formula; space group; case; method; remark; result
orthorhombic Ca-Pd-In compound CaPdIn2(001); Cmcm; film thickness 15.5 Å; HSE03; -; electronic DOS in a window of about ±0.2 eV centered on the Fermi energy 0.492 states/eV per atom
tetragonal Ti-In-Ga compound Ti2InGa; P4/mmm; O_i⁰, cell size N_atoms = 32; r2SCAN meta-GGA; -; electronic DOS in a window of about ±0.4 eV centered on the Fermi energy 0.658 states/eV per atom
orthorhombic CoNi2B (cobalt nickel boride); Cmcm; -; MACE-MPA-0 (machine-learned potential); -; V/N 9.3 Å^3/atom
tetragonal Cr-Cu compound CrCu8; I4/mmm; -; MACE-MPA-0 (machine-learned potential); -; "VRH shear modulus G 41.54 GPa; Young's modulus E in the Hill approximation 112.4 GPa; elastic constant C11 206.3 GPa; elastic constant C12 62.49 GPa; elastic constant C13 117.1 GPa; elastic constant C33 140.2 GPa"
rhombohedral W5Al2C3 (tungsten aluminum carbide); R-3m; -; HSE06 hybrid DFT; doubtful: the cell's symmetry or starting geometry may have kept it from a lower structure; electronic DOS in a window of about ±0.4 eV centered on the Fermi energy 0.518 states/eV per atom
HfTiC2 (hafnium titanium carbide); -; (100) film, approximately 10 Å thick, {110} in cubic notation, with molybdenum replacing the outermost titanium; DFT (PBEsol); -; "mean distance to the closest neighbouring atom 2.114 Å; distance between the outermost atomic planes 7.853 Å; first-neighbor distance from a substitutional site to the film's host atoms 1.958 Å"
CuGa4AlO8; F-43m; neutral O vacancy (next to 1 Cu and 3 Ga), 28-atom cell; r2SCAN meta-GGA; -; "average outward relaxation of the first-neighbor shell around the defect -0.279 Å; maximum host-atom displacement Δr_max 0.695 Å"
rhombohedral CdZn3SeTe3; R3m; Ga_Cd, on 1 of 4 sublattice sites; AM05; doubtful: it includes the strain energy of another functional's geometry; substitution energy E_sub 0.94 eV
rhombohedral MgCdSeTe; R3m; -; CAM-B3LYP; -; "theoretical widest DOS gap near the Fermi level EF 4.256 eV; theoretical highest occupied to lowest unoccupied eigenvalue gap 4.256 eV"
rhombohedral CoCuO3 (cobalt copper oxide); R-3; (11-20) face, film thickness 9.7 Å; DFT (PBEsol); doubtful; surface energy σ 1.18 J m⁻²
tetragonal BaMn2PAs(100); I4mm; film thickness 5.7 Å; r2SCAN meta-GGA; -; "electronic DOS in a window of about ±0.2 eV centered on the Fermi energy 0.438 states/eV per atom; spin polarisation near the Fermi level -0.52 %; maximum local spin moment 3.224 μB"
tetragonal Mg-Pt-Bi compound Mg3Pt12Bi; P4/mmm; -; DFT (PBEsol); -; electronic DOS in a window of about ±0.4 eV centered on the Fermi energy 0.661 states/eV per atom